First-principles data

| compound | space group | case | functional | remark | formation energy from the elements [eV per atom] |
|---|---|---|---|---|---|
| Mg2NiTe3 | P6_322 | - | LDA | not the ground state; doubtful: it includes the strain energy of another functional's geometry | -0.4 |
| Sr2MgS3 | P-3m1 | - | HSE06 | - | -2.0 |
| RuSnPb | Ima2 | - | BLYP | - | 0.2 |
| ordered PbSnSe0.5Te0.25S1.25 | Pm | - | PET-OMat-S (machine-learned potential) | - | -0.5 |
| Ti2WP2 | P4/mbm | - | BLYP | - | -0.7 |
| V3Mo2Rh | P4/mmm | - | r²SCAN+SOC | doubtful: it includes the strain energy of another functional's geometry | -0.2 |
| Ta2Co3Ru | R-3m | - | PET-OMat-S (machine-learned potential) | - | -0.2 |
| CdSn7O8 | Pmm2 | 2D sheet, 1 layer | r²SCAN+rVV10 | - | -1.2 |